Computed values

Mn-doped (10-12)[1-210] symmetric tilt GB in hcp Ru, 0.69 nm² per solute atom
functional: r²SCAN
remark: not checked against measurements
energy change on moving the solute from a substitutional site in bulk Ru to the free-surface site where cleavage leaves it: -0.59 eV